First-principles data

Formula	Symmetry	System	Theory	Remark	Surface energy per unit area [J/m^2]
ordered Ga0.6Al0.4As (11-20)	R3m, no. 160	6.0 Å film	PET-OMat-S (machine-learned potential)	-	0.6
CuSn4 (110)	Ccce, no. 68	11.1 Å film	DFT (PBE)	doubtful: it includes the strain energy of another functional's geometry	0.4
ordered YSc0.5In0.5N2 (110)	P4mm, no. 99	4.7 Å film	SCAN	doubtful: it includes the strain energy of another functional's geometry	1.0
tetragonal zirconium trialuminide (100)	-	10.0 Å film	SevenNet-0 (machine-learned potential)	-	1.5